Computed values

Task: estimate the rev-vdW-DF2 result for the reaction MoO2F2* + B* → MoO2F* + BF* on Mo(110) precovered with 23.2 B per nm² (1.12 nm² cell).
Answer: magnitude of the imaginary frequency at the transition state in the rigid-slab approximation 297 cm-1 and net QTAIM charge on the adsorbate in the transition state -0.53 e